[DD-PBE0 on HSE06 geometries] monoclinic hafnium oxide (#14), Nb incorporated on the Hf sublattice next to a native O interstitial, charge -2, spin 1/2, about C1 symmetry, nucleus: O with 2 Hf at 2.07 to 2.16 Å, 1 Nb at 2.08 Å and 2 O at 2.31 to 2.37 Å, part of the defect, 2.08 Å from the atom with the most spin: isotropic ¹⁷O hyperfine coupling a = -1.44 MHz, axial ¹⁷O hyperfine coupling b (A∥ = a + 2b) = -5.16 MHz, quadrupole coupling eQVzz/h of ¹⁷O = 2.17 MHz, net spin on the atom (in its Voronoi cell) = 0.031 electrons
[PBEsol on HSE06 geometries] θ-alumina, N incorporated on the O sublattice next to N incorporated on the O sublattice, charge +1, spin 1/2, on the O site with 3 Al at a mean 1.79 Å and the O site with 3 Al at a mean 1.79 Å, about C2h symmetry, nucleus: O with 3 Al at 1.75 to 1.89 Å, 2.98 Å from the atom with the most spin, mean of 4 alike (remark: this charge is never the stable one): isotropic ¹⁷O hyperfine coupling a = -3.29 MHz, axial ¹⁷O hyperfine coupling b (A∥ = a + 2b) = -2.62 MHz, quadrupole coupling eQVzz/h of ¹⁷O = 4.04 MHz, net spin on the atom (in its Voronoi cell) = 0.015 electrons
[PBEsol on HSE06 geometries] baddeleyite (zirconia), Al incorporated on the Zr sublattice next to Ge incorporated on the Zr sublattice, charge 0, spin 1/2, about C1 symmetry, nucleus: O with 1 Ge at 1.80 Å and 2 Zr at 2.26 to 2.32 Å, 2.45 Å from the atom with the most spin (remark: a lower, rearranged state exists): isotropic ¹⁷O hyperfine coupling a = -23.1 MHz, axial ¹⁷O hyperfine coupling b (A∥ = a + 2b) = -28.2 MHz, quadrupole coupling eQVzz/h of ¹⁷O = -5.20 MHz, net spin on the atom (in its Voronoi cell) = 0.176 electrons
[r²SCAN on HSE06 geometries] HfZrO₄ (HZO) (#7), La incorporated on the Hf sublattice next to Y incorporated on the Zr sublattice, polar orthorhombic phase, Hf and Zr in alternate (001) planes, charge -1, spin 1/2, about C1 symmetry, nucleus: O with 1 Hf at 2.02 Å, 1 Zr at 2.15 Å, 1 O at 2.28 Å and 1 La at 2.53 Å, 2.28 Å from the atom with the most spin (remark: this charge is never the stable one; the defect's images may have set the spin's place; in a test radical the isotropic part was over 25% off the all-electron value): isotropic ¹⁷O hyperfine coupling a = -63.5 MHz, axial ¹⁷O hyperfine coupling b (A∥ = a + 2b) = -62.5 MHz